At the r²SCAN+rVV10 level, Sn4SbTeSe2 (P2/m, monoclinic) shows an interband ε2 (0.5 eV) of 27, an interband ε2 (0.75 eV) of 7.5, an interband ε2 (1 eV) of 11, an interband ε2 (1.25 eV) of 35, an interband ε2 (1.5 eV) of 70 and an interband ε2 (2 eV) of 38.